Calculated properties

| Formula | Space group | Functional | Atomic volume [A^3/atom] |
|---|---|---|---|
| Tl2CdGeS4 | I-42m, tetragonal | r²SCAN | 25.2 |